Simulation summary

| formula | symmetry | functional | V_zz at the Au nucleus [×10²¹ V/m²] | EFG asymmetry parameter η at the Au site | unsigned quadrupole coupling constant (QCC) of Au [MHz] | highest Au NQR frequency [MHz] |
|---|---|---|---|---|---|---|
| AuBi₂As | R3m | r2SCAN+rVV10 | -6.82 | 0.00 | 90.2 | 45.1 |